Computed values

Formula, System, Method, Remark, Result
clean (100) surface of TiN, "reaction Ru(acac)2(CO)2 → C12H13O6Ru* + H* (by C-H scission, with the H going to the surface's N; Ru(acac)2(CO)2 = bis(acetylacetonato)dicarbonylruthenium) at a full inhibitor layer of bis(dimethylamino)dimethylsilane (bound by SiMe2(NMe2)2 → SiC4H12N* + C2H6N*; 1.1 per nm²), less one molecule per cell,, surface cell area 1.78 nm²", r²SCAN+rVV10, not checked against measurements, "E_TS relative to the separated reactants -3.12 eV; activation barrier from the adsorbed state 1.15 eV; ΔE‡ shift of the TS level by the inhibitor (inhibited − uninhibited, best site on each) -0.87 eV; reaction energy with the products still adsorbed, referenced to the separated reactants -3.33 eV"
a-HfO₂ slab with 6.7 surface OH per nm², "reaction HfCl4 → HfCl3* + Cl* at a full inhibitor layer of 1,2-ethanedithiol (bound by ethanedithiol + OH* → C2H5S2* + H2O; 3.3 per nm²), less one molecule per cell,, A = 1.19 nm², P = 10 Pa", transition-state theory on optB88-vdW//r²SCAN+rVV10, "not checked against measurements; from a constrained structure, not a true saddle; one patch of a glass that a learned potential made; the inhibitors move aside, over an unknown barrier; the product can fall back, so it assumes a further step that takes 1 s; the top may be a constrained point on the way into the layer; with estimated vibrations", "log10 of the site-normalized net reaction rate in s⁻¹ at 150 °C, with competing channels neglected -2.2; log10 of the site-normalized net reaction rate in s⁻¹ at 250 °C, with competing channels neglected -2.4; log10 of the site-normalized net reaction rate in s⁻¹ at 350 °C, with competing channels neglected -4.1"